Simulation summary

## KEu2TaO5 (space group Immm)
GGA-PBE results
magnetic moment per atom: 0.0 μ_B/atom

## AgRuF7 (space group C2)
r²SCAN results
magnetic moment per atom: 0.0 μ_B/atom

## Ti4MoAl5 (space group P4/m)
r²SCAN results
magnetic moment per atom: 0.0 μ_B/atom

## Ag2AuAsS4 (space group Pmn21)
r²SCAN+rVV10 results
magnetic moment per atom: 0.0 μ_B/atom

## Rb2Tl2Al3F13 (space group P21/m)
r²SCAN+rVV10 results
magnetic moment per atom: 0.0 μ_B/atom

## Tl3TaSe4 (space group I-43m)
vdW-DF-cx results
magnetic moment per atom: 0.0 μ_B/atom

## Cs2SbBr5 (space group I4mm)
r²SCAN+rVV10 results
magnetic moment per atom: 0.0 μ_B/atom

## W6Fe7 μ phase
GGA-PBE results
magnetic moment per atom: 0.2 μ_B/atom

## CaLa2S4 (space group Pbam)
r²SCAN results
magnetic moment per atom: 0.0 μ_B/atom

## CaTiO3 (space group R-3)
HSE06 results
magnetic moment per atom: 0.0 μ_B/atom

## Ra2SrAg3Sb3 (space group P6322)
r²SCAN+rVV10 results
magnetic moment per atom: 0.0 μ_B/atom

## Li2TiGeO5 (space group Pmn21)
r²SCAN results
magnetic moment per atom: 0.0 μ_B/atom